r2SCAN+rVV10 predicts that GeI₈Pb₃ (R-3m) has an E_f of -0.62 eV atom⁻¹.